| Formula | System | Functional | Remark | Areal number density of film O to electrode Ti contacts [per nm²] | Length of the shortest contact between oxygen in the film and titanium in the electrode [Å] | Average O–Ti contact length (O in the film, Ti in the electrode) [Å] | Areal number density of film N to electrode Ti contacts [per nm²] | Length of the shortest contact between nitrogen in the film and titanium in the electrode [Å] | Average N–Ti contact length (N in the film, Ti in the electrode) [Å] |
|---|---|---|---|---|---|---|---|---|---|
| ferroelectric o-phase (Pca21) ZrO₂ (001) layer between two grounded Ti-terminated TiN (111) contacts | 8 cation planes thick, rock-salt TiN strained to fit the film, abrupt single-domain model, polarization counted from cubic fluorite, with 1/2 O removed and 1/2 N added for each outermost cation at its top interface, polarized toward the top interface, at the interface that the polarization points toward | r2SCAN+rVV10 | not checked against measurements; the film reconstructed here | 11.3 | 2.05 | 2.12 | 11.3 | 2.07 | 2.15 |